DFT results

| formula | case | method | remark | result |
|---|---|---|---|---|
| clean (100) surface of silicon with p(2×2) ordering of buckled dimers | Cl atom (in Cl2MoO; bonded to Mo; Cl-Mo 2.32 Å) of reacted MoOCl4 (split into Cl2MoO (on Si) and 2 × Cl (on Si)), coverage = 0.85/nm2 | r2SCAN on r2SCAN+rVV10 geometries | other products may be lower | atoms-in-molecules (AIM) charge on Cl in the ground state -0.54 e |
| SiO₂ (amorphous, 4.1 surface OH per nm²) | Cl atom (in Cl2Si; bonded to Si; one of 2 alike) of reacted SiCl2 (inserted into a surface Si-O bond), coverage = 0.69/nm2 | r2SCAN on r2SCAN+rVV10 geometries | one small patch, and a learned potential made the glass; the surface is metastable, as it has a lower form; other products may be lower | atoms-in-molecules (AIM) charge on Cl in the ground state -0.73 e; atoms-in-molecules (AIM) charge on Cl with the core vacancy present and its charge counted 0.02 e; Bader electron gain ΔN of the adsorbate in response to core ionization (overestimates the transferred charge) 0.46; spread of the Cl 2p3/2 initial-state shifts across like atoms (highest minus lowest) 0.05 eV |
| clean Cu(111) | Cl atom (bonded to 3 Cu of the surface) of reacted SiMeCl3 (split into CH3Cl2Si (on Cu) and Cl (on Cu)), coverage = 1.14/nm2 | r2SCAN on r2SCAN+rVV10 geometries | other products may be lower | atoms-in-molecules (AIM) charge on Cl in the ground state -0.54 e; atoms-in-molecules (AIM) charge on Cl with the core vacancy present and its charge counted -0.03 e; Bader electron gain ΔN of the adsorbate in response to core ionization (overestimates the transferred charge) 0.55 |
| clean Mo(110) | Cl atom (in Cl3Si; bonded to Si, and to Mo of the surface) of the adsorbed product of the step SiCl4 → SiCl3* + Cl*, coverage = 0.89/nm2 | r2SCAN on r2SCAN+rVV10 geometries | the product may have lower forms | atoms-in-molecules (AIM) charge on Cl in the ground state -0.73 e; atoms-in-molecules (AIM) charge on Cl with the core vacancy present and its charge counted -0.11 e; Bader electron gain ΔN of the adsorbate in response to core ionization (overestimates the transferred charge) 0.64 |
| clean NiSi(010) slab (Miller indices referred to the Pnma cell with b shortest) | Cl atom (bonded to Ta; Cl-Ta 2.35 Å) of intact adsorbed TaCl5, coverage = 0.89/nm2 | r2SCAN on r2SCAN+rVV10 geometries | the thin slab distorts; the surface is metastable, as it has a lower form; at best metastable, as a reacted form is lower | atoms-in-molecules (AIM) charge on Cl in the ground state -0.52 e |
| F-terminated amorphous Al₂O₃ (7.2 F nm⁻²) | Cl atom (in BCl2; bonded to B; Cl-B 1.84 Å) of reacted BCl3 (split into BCl2 (on O) and Cl (on Al)), coverage = 0.90/nm2 | r2SCAN on r2SCAN+rVV10 geometries | one small patch, and a learned potential made the glass; the surface is metastable, as it has a lower form; other products may be lower | atoms-in-molecules (AIM) charge on Cl in the ground state -0.72 e; atoms-in-molecules (AIM) charge on Cl with the core vacancy present and its charge counted 0.02 e; Bader electron gain ΔN of the adsorbate in response to core ionization (overestimates the transferred charge) 0.14 |
| (2×2)-O_fcc/Ir(111) at θ_O = 0.25 | Cl atom (in ClGe; bonded to Ge) of reacted GeCl4 (split into ClGe (on Ir) and 3 × Cl (on Ir)), coverage = 0.98/nm2 | r2SCAN on r2SCAN+rVV10 geometries | other products may be lower | atoms-in-molecules (AIM) charge on Cl in the ground state -0.41 e; atoms-in-molecules (AIM) charge on Cl with the core vacancy present and its charge counted 0.09 e; Bader electron gain ΔN of the adsorbate in response to core ionization (overestimates the transferred charge) 0.86 |
| InGaZnO₄ (amorphous, 6.9 surface OH per nm²) | Cl atom (in Cl3Hf; bonded to Hf, and to Ga of the surface) of the adsorbed product of the step O-H* + HfCl4 → O-HfCl3* + HCl, coverage = 0.86/nm2 | r2SCAN on r2SCAN+rVV10 geometries | one small patch, and a learned potential made the glass; the surface is metastable, as it has a lower form; the product may have lower forms | atoms-in-molecules (AIM) charge on Cl in the ground state -0.68 e; atoms-in-molecules (AIM) charge on Cl with the core vacancy present and its charge counted 0.02 e; Bader electron gain ΔN of the adsorbate in response to core ionization (overestimates the transferred charge) 0.19 |